Simulation summary

formula; symmetry; functional; volume-specific absorption cross-section σ_abs/V of a small sphere in H₂O (400–700 nm) [μm²/μm³]; volume-specific absorption cross-section σ_abs/V of a small sphere in H₂O (700–1350 nm) [μm²/μm³]
tetragonal Au₂PdAl; P4/mmm; r2SCAN; 18; 6.3
orthorhombic WCoRuIr; Pmmm; r2SCAN; 6.8; 2.1
tetragonal MgCrON; P4/mmm; r2SCAN; 6.1; 3.5
orthorhombic Ti₃NiIr₂ZnAl₂; Amm2; r2SCAN; 11; 3.0
orthorhombic CoPt₄Cu₂; Cmmm; r2SCAN; 14; 3.1
monoclinic Sn₃Te₂S; C2/c; r2SCAN+rVV10; 8.6; 2.0
tetragonal Zr₂Ru₅InB₂; P4/mbm; r2SCAN; 8.9; 5.4
Zr2PtGe; P21/m; r2SCAN; 15; 6.5
La3RhIn3Si2; P-62m; r2SCAN; 11; 3.4
hexagonal CaCu₂; P6/mmm; r2SCAN; 24; 8.9
tetragonal SrMg₉Al₂; I4₁/amd; r2SCAN; 8.5; 2.4
orthorhombic Zr₆WIr₅; Immm; r2SCAN; 13; 4.8
tetragonal Sc₅SnSe₄; I4/m; r2SCAN; 20; 15
Nb2VB6; P6/mmm; r2SCAN; 21; 3.1
tetragonal MgMn₂Ni₉; P4/mmm; r2SCAN; 13; 5.0
orthorhombic CuGe₂P₃; Imm2; r2SCAN; 6.2; 1.2
tetragonal ZrCoPt₂; P4/mmm; r2SCAN; 8.3; 2.5
monoclinic SrP₃; C2/m; r2SCAN; 6.0; 0.94
orthorhombic Ca₃Pt₃Al; Cmcm; r2SCAN; 29; 6.2
Nb2WB2; P4/mbm; r2SCAN; 11; 4.0
trigonal Hf₄Ge₂CN; P-3m1; r2SCAN; 14; 6.2
Mg2CuAu4; I4/mmm; r2SCAN; 22; 2.8
gamma-Au5Zn8; I-43m; r2SCAN; 10; 2.7
monoclinic Ba₅AcS₆; C2/m; r2SCAN+rVV10; 0.31; 12
YCu2Zn5; Immm; r2SCAN; 21; 2.7
tetragonal La₂Pd₄Al₃Sn; P-4m2; r2SCAN; 30; 5.1
trigonal Rh₅Te₈; P-3m1; r2SCAN; 17; 5.4
tetragonal CrMn₂SbN; P4/mmm; r2SCAN; 15; 5.5
SrRhBi2; Cmcm; r2SCAN+rVV10; 21; 7.5
tetragonal DyIr₂Si₂; P4/nmm; r2SCAN; 18; 6.6
cubic Dy₄RhIn; F-43m; r2SCAN; 15; 5.8
K2Cu2MgSe4; C2/m; r2SCAN; 7.0; 22